According to DFT (r2SCAN), Ir7Rh3 (C2/m, No. 12) has a calculated band gap of 0.00 eV. At the DFT (r2SCAN) level, NiNbO4 (C2/m, No. 12) shows a density of states within about 0.4 eV of the Fermi level of 0.368 states/eV per atom. According to DFT (PBEsol), Ti3Co2Cu3 (10-10) (P-62m, No. 189) (t_film = 16.8 Å) has a work function of 3.99 eV. According to r2SCAN+D3(BJ), Y2InN (001) (Cmcm, No. 63) (t_film = 9.6 Å) has a surface energy of 1.18 J/m2. According to hybrid DFT (HSE06), Na3CoO2 (P42/mnm, No. 136) has a calculated band gap of 2.33 eV. At the PET-OMAD-S (machine-learned potential) level, LaAg3Al (100) (I4mm, No. 107) (t_film = 6.4 Å) shows a surface energy of 0.99 J/m2. According to PET-OMat-S (machine-learned potential), ordered Ba0.5Sr1.5Cu (110) (C2/m, No. 12) (t_film = 12.5 Å) has a surface energy of 0.44 J/m2. According to PET-OMat-S (machine-learned potential), Zr3CrO (Cmcm, No. 63) has a bulk modulus of 102 GPa.